Calculated properties

barium cadmium germanide BaCd₂Ge₂ (#139); r2SCAN meta-GGA; reflectance at 450 nm: 50 %; reflectance at 550 nm: 51 %; reflectance at 633 nm: 50 %; reflectance at 650 nm: 51 %
intermetallic CaLa₃In₄ (#123); r2SCAN meta-GGA; reflectance at 450 nm: 57 %; reflectance at 550 nm: 61 %; reflectance at 633 nm: 62 %; reflectance at 650 nm: 61 %
intermetallic Sr₂MgAg₇ (#115); r2SCAN meta-GGA; reflectance at 450 nm: 72 %; reflectance at 550 nm: 78 %; reflectance at 633 nm: 78 %; reflectance at 650 nm: 79 %
intermetallic ScMgPd (#189); r2SCAN meta-GGA; reflectance at 450 nm: 46 %; reflectance at 550 nm: 57 %; reflectance at 633 nm: 66 %; reflectance at 650 nm: 68 %
Au4Al (I4/m); r2SCAN meta-GGA; reflectance at 450 nm: 57 %; reflectance at 550 nm: 70 %; reflectance at 633 nm: 76 %; reflectance at 650 nm: 77 %
niobium platinum selenide NbPtSe₄ (#8); r2SCAN+rVV10; reflectance at 450 nm: 40 %; reflectance at 550 nm: 36 %; reflectance at 633 nm: 38 %; reflectance at 650 nm: 37 %
Sc2C (P63/mmc); r2SCAN meta-GGA; reflectance at 450 nm: 40 %; reflectance at 550 nm: 41 %; reflectance at 633 nm: 40 %; reflectance at 650 nm: 40 %
gold selenide AuSe₂ (#11); r2SCAN meta-GGA; reflectance at 450 nm: 48 %; reflectance at 550 nm: 50 %; reflectance at 633 nm: 48 %; reflectance at 650 nm: 47 %
Fe4CoPtSi2 (P-4m2); r2SCAN meta-GGA; reflectance at 450 nm: 50 %; reflectance at 550 nm: 53 %; reflectance at 633 nm: 59 %; reflectance at 650 nm: 60 %
BaAg5Al2 (Immm); r2SCAN meta-GGA; reflectance at 450 nm: 63 %; reflectance at 550 nm: 77 %; reflectance at 633 nm: 81 %; reflectance at 650 nm: 81 %
Y₅GeS₄ (#87); r2SCAN meta-GGA; reflectance at 450 nm: 25 %; reflectance at 550 nm: 24 %; reflectance at 633 nm: 16 %; reflectance at 650 nm: 15 %
TaW2Mo (F-43m); r2SCAN meta-GGA; reflectance at 450 nm: 52 %; reflectance at 550 nm: 52 %; reflectance at 633 nm: 58 %; reflectance at 650 nm: 60 %
intermetallic SrAl₂ (#74); r2SCAN meta-GGA; reflectance at 450 nm: 59 %; reflectance at 550 nm: 62 %; reflectance at 633 nm: 57 %; reflectance at 650 nm: 56 %
intermetallic Sc₂IrPdGa₄ (#38); r2SCAN meta-GGA; reflectance at 450 nm: 47 %; reflectance at 550 nm: 47 %; reflectance at 633 nm: 54 %; reflectance at 650 nm: 55 %
intermetallic Ca₃YRh₈ (#160); r2SCAN meta-GGA; reflectance at 450 nm: 57 %; reflectance at 550 nm: 67 %; reflectance at 633 nm: 74 %; reflectance at 650 nm: 74 %
NaAg4Br6 (Amm2); r2SCAN+rVV10; reflectance at 450 nm: 11 %; reflectance at 550 nm: 8 %; reflectance at 633 nm: 6 %; reflectance at 650 nm: 5 %
scandium copper silicide ScCu₂Si₃ (#12); r2SCAN meta-GGA; reflectance at 450 nm: 56 %; reflectance at 550 nm: 55 %; reflectance at 633 nm: 56 %; reflectance at 650 nm: 56 %
Cu₂SeCl₂ (#15); r2SCAN meta-GGA; reflectance at 450 nm: 19 %; reflectance at 550 nm: 36 %; reflectance at 633 nm: 36 %; reflectance at 650 nm: 37 %
zirconium palladium telluride Zr₆PdTe₂ (#189); r2SCAN meta-GGA; reflectance at 450 nm: 49 %; reflectance at 550 nm: 56 %; reflectance at 633 nm: 56 %; reflectance at 650 nm: 56 %
intermetallic Cu₄AgAu₃ (#139); r2SCAN meta-GGA; reflectance at 450 nm: 53 %; reflectance at 550 nm: 64 %; reflectance at 633 nm: 74 %; reflectance at 650 nm: 78 %
intermetallic HfVAl₂ (#123); r2SCAN meta-GGA; reflectance at 450 nm: 52 %; reflectance at 550 nm: 53 %; reflectance at 633 nm: 55 %; reflectance at 650 nm: 54 %
intermetallic LuRhSn (#189); r2SCAN meta-GGA; reflectance at 450 nm: 46 %; reflectance at 550 nm: 46 %; reflectance at 633 nm: 41 %; reflectance at 650 nm: 41 %
intermetallic ZrNi₄Al₃ (#166); r2SCAN meta-GGA; reflectance at 450 nm: 43 %; reflectance at 550 nm: 51 %; reflectance at 633 nm: 51 %; reflectance at 650 nm: 51 %
strontium copper phosphide SrCuP (#194); r2SCAN meta-GGA; reflectance at 450 nm: 43 %; reflectance at 550 nm: 46 %; reflectance at 633 nm: 42 %; reflectance at 650 nm: 41 %